Calculated properties

Formula & Symmetry & Method & Result \\
\hline
hexagonal AlMgLa$_3$Te$_7$ & P6$_3$ & r²SCAN shifted to the HSE06 gap+SOC & refractive index at long wavelengths 2.98; electronic permittivity 8.86; refractive index at 589 nm 3.53; birefringence at long wavelengths 0.008; birefringence at 589 nm 0.014; onset of direct absorption at 1 per μm 2.17 eV \\
Nb5Ru6In & P2/m & r2SCAN & calculated band gap 0.00 eV \\
monoclinic Ga$_2$Mg$_3$Br$_8$ & C2/m & r²SCAN+rVV10 & electrons per atom (filled shells, Ga 4s) 2.0; band centre from the valence band top (filled shells, Ga 4s) -2.87 eV; electrons per atom (filled shells, Ga 4p) 0.9; electrons per atom (filled shells, Br 4p) 5.6; band centre from the valence band top (filled shells, Br 4p) -2.37 eV \\
tetragonal GaLaSi & I4$_1$md & r2SCAN & shear modulus 52.9 GPa; Young's modulus 130 GPa; Poisson ratio 0.23; density 5.84 g/cm³; hydrostatic bulk modulus 78.4 GPa; universal anisotropy index 0.61 \\